DFT results

Within LAK on r²SCAN geometries, an O atom (of a hydroxyl; neighbours In at 2.10 Å (which has 5 O), In at 2.10 Å (6 O); H at 0.990 Å; 0.99 Å from the defect) at interstitial H (charge +1; as a hydroxyl; nearest metals Ga at 2.5 Å, In at 2.7 Å, In at 2.7 Å, In at 2.8 Å and Zn at 3.1 Å) in a-InGaZnO4 (low density, 5.53 g/cc) (remark: such values missed their lab check; a learned potential made the glass; the sign means little, as η is near 1) is found to have a quadrupole coupling C_Q of ¹⁷O of 6.01 MHz and a field-gradient asymmetry η of 0.90.
the reaction Mo(CH2CHCH2)Cp(CO)2* → Mo(cyclo[CCHCHCHCH])(CH2CHCH2)(CO)2* + H* on Mo(110) precovered with 2.9 CH2CHCH2 per nm² (slab cell with a surface area of 1.75 nm²) was studied in harmonic transition-state theory on rev-vdW-DF2 (remark: this method missed its lab check on clean surfaces' barriers; the layer rearranges into a higher form than its reference, and a lower one may exist; the search may have missed a lower arrangement of the layer; may be too fast, as any rise to the separated fragments isn't counted), where its log10 of the reaction probability per collision from the gas (300 °C, if the layer doesn't block it) equals 0.0.
Within B2GP-PLYP-D3(BJ)//ωB97X-D3(BJ), dissociative ionization of gaseous FeCl(CO) to FeCl⁺ + CO + 2e⁻ by electron impact (remark: not checked against measurements; spin-contaminated) is found to have a thermochemical threshold energy at 0 K of 9.30 eV.
Within DFT-r2SCAN, a Ga atom (bonded to 5 O; 3.37 Å from the defect) at an O vacancy holding two H (charge 0; as two H on metals; the missing O was bonded to 3 Ga; nearest metals Ga at 1.7 Å, Ga at 1.9 Å, Ga at 2.1 Å, Ga at 2.9 Å and Ga at 3.2 Å) in amorphous Ga2O3 (remark: such values missed their lab check; a learned potential made the glass) is found to have a quadrupole coupling C_Q of ⁷¹Ga of 23.7 MHz and a field-gradient asymmetry η of 0.42.
wz-AlN with a cation-site Lu concentration of 41.7% (zero stress, one Al28Lu20N48 special quasirandom structure (SQS), single-domain) was studied in DFT-HSE06 (remark: the same calculation in r2SCAN+rVV10 missed its lab check), where its piezoelectric constant d33 equals 24.8 pm/V, its piezoelectric constant d31 equals -9.9 pm/V, its piezoelectric constant d15 equals -3.3 pm/V and its piezoelectric constant d33,f of a clamped film (along c) equals 11.84 pm/V.
Within DFT-HSE06, an interstitial Pt atom in zinc blende GaAs (F-43m) (using elemental reference phases for the atomic chemical potentials) (remark: a lower state may be missing; a hybrid suits this metal reservoir poorly; not checked against measurements) is found to have a formation energy with Fermi level in mid gap of 1.62 eV, a most stable charge with Fermi level in mid gap of 0.00 e, a formation energy with Fermi level at valence band top (charge +2) of 1.46 eV, a formation energy with Fermi level at valence band top (charge +1) of 1.47 eV and a formation energy with Fermi level at valence band top (charge 0) of 1.62 eV.
Within DFT-r2SCAN, the Σ3 (111)[1-10] symmetric tilt grain boundary in fcc Cu (pulled along its normal at 0 K with the lateral lattice held, 12-site bicrystal 2.5 Å across at its narrowest with boundaries 12 Å apart, 450 eV cutoff, strain counted from the clean bicrystal's length) (remark: not fully relaxed) is found to have a radius of the largest void, to the nearest nucleus (at 21% strain) of 2.4 Å and a largest lateral slip between neighbouring atoms (at 21% strain) of 0.3 Å.
Within B2GP-PLYP-D3(BJ)//ωB97X-D3(BJ), the gas-phase dissociative ionization e⁻ + 4-NCC6H4NH2 → C6H6N (SMILES Nc1cc[c]cc1) + CN⁺ + 2 e⁻ (parent molecule: 4-aminobenzonitrile) (remark: this method's mean absolute error is over its lab check's limit) is found to have a thermochemical threshold energy at 0 K of 20.15 eV.
The reaction GeH4(g) → GeH3* + H* (dissociative adsorption) at the two atoms of one dimer (bare Si and bare Si) on adsorbate-free Si0.75Ge0.25(001)-(2×1) with its in-plane lattice constrained to that of Si (−1.0%) (in-plane supercell area 2.36 nm²) was studied in r²SCAN+rVV10 (remark: this method missed its lab check on barriers; one random arrangement of the alloy), where its activation barrier (from the adsorbed state) equals 0.35 eV, its transition-state energy (relative to the separated reactants) equals -0.06 eV and its reverse barrier equals 2.28 eV.
The adsorbed product of the step O-Hf(MeCp)2(OMe)* + H → O-Hf(MeCp)2* + MeOH (earlier: Hf(MeCp)2Me(OMe) binds at O-H and loses Me as CH4) on α-cristobalite SiO2(101) with 4.9 single silanols per nm² (coverage 0.61 per nm²) was studied in r²SCAN on r²SCAN+rVV10 geometries (remark: the product may have lower forms), where its shift of the vacuum level by the adsorbate (relative to the adsorbate-free surface) equals -0.42 eV.
Within r²SCAN+rVV10//rev-vdW-DF2, the OH adlayer on the Si-terminated ZrSi2(021) surface (c < a < b) (slab cell with a surface area of 0.92 nm²) (remark: not checked against measurements) is found to have a mean formation energy per adsorbate (1.1 per nm², against H2O(g) and H2(g)) of -1.59 eV and a mean formation energy per adsorbate (4.4 per nm², against H2O(g) and H2(g)) of -1.36 eV.
Within r²SCAN+rVV10, a single adsorbed Co atom on Co(0001) surface-alloyed with Cu to 25% of the top layer (remark: not checked against measurements; the added element's arrangement is assumed) is found to have a hopping diffusion barrier in the easiest direction of 0.471 eV.
a 4-atom W cluster on bare CoSi2(111), ending in a Si-Co-Si trilayer (lowest heaped or upright form) was studied in r²SCAN+rVV10, where its shortest W-W distance within the cluster equals 2.47 Å, its shortest distance to a surface Si atom equals 2.48 Å, its net Bader charge on the cluster equals 1.47 e, its net Hirshfeld spin moment on the cluster equals 0.0 μB and its adhesion energy against the free cluster frozen in this shape (positive if bound) equals 17.37 eV.
Within transition-state theory on optB88-vdW//r²SCAN+rVV10, the reaction O-H* + MoO2Cl2 → O-MoO2Cl* + HCl at a full inhibitor layer of (dimethylamino)trimethylsilane (bound by SiMe3(NMe2) + H* → SiC3H9* + C2H7N; 2.5 per nm²), less one molecule per cell, on amorphous HfO2 with 6.7×10¹⁴ OH/cm² (1.19 nm² supercell, gas pressure 10 Pa) (remark: not checked against measurements; one patch of a glass that a learned potential made; with estimated vibrations) is found to have a Arrhenius activation energy of the reaction from the adsorbed state (400 °C) of 0.69 eV, a log10 of the rate constant of the reaction from the adsorbed state in s⁻¹ (400 °C) of 8.0, a log10 of the reverse rate constant in s⁻¹ (400 °C) of 9.3, a Arrhenius activation energy of desorption of the gaseous product (400 °C) of 0.40 eV, a log10 of the rate constant of desorption of the gaseous product in s⁻¹ (400 °C) of 12.7 and a log10 of the reaction probability per collision (400 °C) of -0.2.
a short-circuited CoAl/KNbO3/CoAl (001) heterostructure with Co-terminated CoAl and with KNbO3 in the tetragonal P4mm phase (17 cation layers, NbO2-terminated, CsCl-type CoAl strained to match the film, abrupt interfaces, single domain) was studied in r²SCAN+rVV10 (remark: not checked against measurements; sensitive to the k-mesh; carriers spilled into the film in r2SCAN+rVV10, so barriers and fields reflect a pinned band edge, not the interface), where its electric displacement field in the film's middle equals 23.0 μC/cm².
Within rev-vdW-DF2, SiH2I adsorbed on Si-terminated PtSi(011) (axes b < a < c) precovered with 6.3 Cl per nm² (slab cell with a surface area of 1.58 nm²) is found to have a net Bader charge on the adsorbate of 0.33 e, a work function change on adsorption of 0.01 eV and a highest harmonic wavenumber of the adsorbate of 2199 cm-1.
RuH2(PF3) adsorbed on Ru(0001) was studied in rev-vdW-DF2, where its shortest bond from adsorbate Ru to surface Ru equals 2.35 Å, its shortest bond from adsorbate H to surface Ru equals 1.94 Å, its Ru-P bond length within the adsorbate equals 2.23 Å, its F-P bond length within the adsorbate equals 1.58 Å and its longest Ru-H bond length within the adsorbate equals 1.90 Å.
Ti adatom on free-standing monolayer GaS was studied in r²SCAN+rVV10, where its most stable charge with Fermi level in mid gap equals 0.00 e.
Within r²SCAN ΔSCF on r²SCAN+rVV10 geometries, a surface Ir atom (bonded to 9 Ir, and to Al of the adsorbate; level with the adsorbate-free surface's top heavy atom; one of 2 alike) beside reacted AlHMe2 (split into CH3Al (on Ir), H (on Ir) and CH3 (on Ir)) on adsorbate-free Ir(111) (θ = 0.98 nm⁻²) (remark: its lab check passed, but had no case like this; other products may be lower) is found to have a core-level Ir 4f7/2 binding energy (from the Fermi level, calibrated to one measured line) of 60.28 eV, a core-level Ir 4f7/2 binding-energy shift (relative to the substrate's own line) of -0.53 eV, an initial-state part of the Ir 4f7/2 shift (relative to the substrate's own line) of -0.61 eV and a final-state (screening) part of the Ir 4f7/2 shift (relative to the substrate's own line) of 0.08 eV.
The reaction O-H* + MoO2Br2 → O-MoO2Br* + HBr on H/O/TiN(111) with a full O layer on the next-layer N sites and an H:O ratio of 1:3, H sitting on O (in-plane cell area 0.93 nm²) was studied in optB88-vdW//r²SCAN+rVV10 (remark: r2SCAN+rVV10 missed its lab check on barriers; the path was followed in a higher electronic state), where its transition-state energy (relative to the separated reactants) equals -0.26 eV.
The reaction Hf(NMe2)4 → C8H23HfN4* + H* (by C-H scission; Hf(NMe2)4 = tetrakis(dimethylamido)hafnium) at a full inhibitor layer of acetylacetone (enol) (bound by Hacac → C5H7O2* + H*; 2.6 per nm²) on clean C54-TiSi2(001) surface (1.57 nm² supercell, gas pressure 10 Pa) was studied in transition-state theory on r²SCAN+rVV10 (remark: not checked against measurements; the slab has a lower form; with estimated vibrations), where its Arrhenius activation energy of the reaction from the adsorbed state (250 °C) equals 1.81 eV, its log10 of the prefactor of the reaction from the adsorbed state in s⁻¹ (250 °C) equals 8.1, its log10 of the rate constant of the reaction from the adsorbed state in s⁻¹ (250 °C) equals -9.3 and its log10 of the reaction probability per collision (250 °C) equals -22.5.
an isolated slab of 10 cation layers cleaved from bulk rutile TiO2 (P42/mnm) along the (001) plane (2×2 slab, coverage of 2 H2O per 84 Å² on each face) was studied in r²SCAN+rVV10 (remark: not checked against measurements), where its surface stress along the cell's 9.17 Å edge (positive if tensile) equals -0.08 N/m, its surface stress perpendicular to the cell's 9.17 Å edge (positive if tensile) equals -0.09 N/m and its magnitude of the shear surface stress along the cell's 9.17 Å edge equals 0.11 N/m.
Within DFT-r2SCAN, an O vacancy near the interface of SiO2 on the polar faces of 4H-SiC (0.9 Å into the amorphous SiO2 from interface 1, the Si face, (0001), of 4H-SiC against SiO2, at a site bonded to 2 Si) (remark: one site in one model; one charge is only metastable; the same calculation in HSE06 missed its lab check) is found to have a transition level above valence band of 4H-SiC (+2/0) of -0.13 eV and a transition level above valence band of 4H-SiC (+1/0) of -0.57 eV.
Within ωB97M-V/SMD//B3LYP-D4 with no outer waters, the aqueous conversion of [Ti(C6H4O2)(OH)3(H2O)]⁻ (distorted octahedral, singlet, ligand bound by 2 phenolic O) to [Ti(C6H4O2)(OH)3]⁻ (trigonal bipyramidal, singlet, ligand bound by 2 phenolic O) (balanced by liquid water; ligand, in any protonation state: catecholate) (remark: not checked against measurements) is found to have a standard Gibbs energy change at 25 °C of -5.2 kJ/mol.